Calculated properties

- MgIrO4 (P21/c): r²SCAN magnetic moment 0.00 Bohr magnetons per atom
- quartz-type BAsO4 (P3121): r²SCAN magnetic moment 0.00 Bohr magnetons per atom